Al(CH3)2Cl(ad) → Al(CH3)2(ad) + Cl(ad) on Al/Ni-terminated NiAl(110) precovered with CH2CHCH2 at 3.2 × 10¹⁴ cm⁻², 0.94 nm² cell
functional: harmonic transition-state theory on RPBE//rev-vdW-DF2
remark: the saddle has no imaginary mode on a rigid slab; may be too fast, as any rise to the separated fragments isn't counted; the reactant is unbound in this method, so this means little
base-10 logarithm of the forward reaction rate constant in s⁻¹ at 200 °C: 5.4
base-10 logarithm of the forward reaction rate constant in s⁻¹ at 300 °C: 6.7
base-10 logarithm of the forward reaction rate constant in s⁻¹ at 400 °C: 7.6